Simulation summary

| crystal | symmetry | case | method | remark | surface energy σ [J/m²] |
|---|---|---|---|---|---|
| KLiS | P63/mmc | (11-24) surface | DFT (r2SCAN) | - | 0.5 |
| barium zincate | P3₁21, trigonal | (101̄0) slab | r2SCAN+rVV10 | - | 1.1 |
| manganese monoboride | Cmcm, orthorhombic | (010) slab | DFT (r2SCAN) | - | 2.3 |
| Co₈Hf₂NbSc | R3m, rhombohedral | (112̄6) slab, without spin polarization | DFT (PBEsol) | - | 2.7 |
| MgO₃Sn₂ | Cmcm, orthorhombic | (100) slab | r2SCAN+rVV10 | - | 0.2 |
| GaInN₂ | I4̄2d, tetragonal | (111) slab | DFT (r2SCAN) | may be polar | 2.2 |
| In₃Se₂Te₂ | C2/m, monoclinic | (401̄) slab | r2SCAN+rVV10 | - | 0.4 |
| Ba₅Br₅Ge | C2/m, monoclinic | (110) slab | DFT (r2SCAN) | - | 0.3 |